Formula & Theory & Formation energy from the elements [eV per atom] \\
\hline
AlB2-type YB$_2$ & PBE0 & -0.60 \\